DFT results

## yttrium aluminum phosphide YAl3P4 [Cm]
PBE results
CBM effective mass: 0.61 m₀

## rock salt SbY(0 0 1) [Fm-3m], 12.2 Å thin film
PBE results
density of states within about 0.2 eV of the Fermi energy: 0.129 states/eV per atom

## Ge4S2SeTe [Pm]
LDA results
remark: doubtful: the gap is so narrow that the bands may be inverted
CBM effective mass: 0.15 m₀

## BiS4Sc3Se2, ultrathin sheet
PBEsol0 results
calculated bandgap: 3.10 eV